Within r2SCAN ΔSCF on r2SCAN+rVV10 geometries, a C atom (bonded to 3 H and Al; C-Al 1.94 Å) of intact adsorbed AlMe2(OiPr) on dried amorphous SiO2, with strained, exposed Si and 1.4 free OH per nm² (coverage 0.69 per nm²) (remark: not checked against measurements; one small patch, and a learned potential made the glass; the surface is metastable, as it has a lower form; at best metastable, as a reacted form is lower) is found to have a C 1s CLS (reference: C bonded to 3 H and Al in AlMe2(OiPr) gas) of -0.74 eV, an initial-state part of the C 1s shift (relative to C bonded to 3 H and Al in gaseous AlMe2(OiPr)) of 0.14 eV and a final-state (screening) part of the C 1s shift (relative to C bonded to 3 H and Al in gaseous AlMe2(OiPr)) of -0.88 eV.